{"compound": "a-Ga-Zn-O (cation ratio Ga:Zn = 1:5)", "system": "Zn atom (bonded to 4 O; 3.47 Å from the defect) at an O vacancy holding two H (charge 0; as two H on metals; the missing O was bonded to 1 Ga and 3 Zn; nearest metals Ga at 1.8 Å, Zn at 2.0 Å, Zn at 2.7 Å, Zn at 2.8 Å and Zn at 3.1 Å)", "method": "LAK on r2SCAN geometries", "remark": "such values missed their lab check; a learned potential made the glass", "⁶⁷Zn quadrupole coupling C_Q (eQV_zz/h) [MHz]": 18.2}
{"compound": "sodium chloride (NaCl)", "space_group": "Fm-3m, cubic", "system": "under (111)[11-2] shear, all other stress components relaxed", "method": "DFT-PBEsol", "remark": "past the first instability in r2SCAN", "Cauchy shear stress at 49% shear strain [GPa]": 4.53}
{"compound": "solid La2(OtBu)2(C5H5)4", "system": "molecular crystal, space group P21/c, Z = 2 in the primitive cell, hypothetical structure based on the Er analogue", "method": "PBE0-D4//rev-vdW-DF2", "remark": "the same calculation in rev-vdW-DF2 missed its lab check on differences between like compounds; melting and decomposition are ignored; this method overstates metal-organics' vapor pressures, on average over tenfold; a very soft mode may overstate the entropy and pressure", "common logarithm of the equilibrium vapor pressure in Pa at 25 °C": -6.7, "common logarithm of the equilibrium vapor pressure in Pa at 200 °C": 2.5, "common logarithm of the equilibrium vapor pressure in Pa at 250 °C": 3.9, "common logarithm of the equilibrium vapor pressure in Pa at 300 °C": 5.2, "sublimation temperature at 1 Torr vapor pressure [K]": 463}
{"compound": "the transition state of the gas-phase protolysis SiH2Cl2 + HBr → SiHBrCl2 + H2", "system": "singlet path", "method": "ωB97X-D3(BJ)", "length of the forming H–H bond [Å]": 0.92, "Mayer bond-order index for the developing H-H bond": 0.44}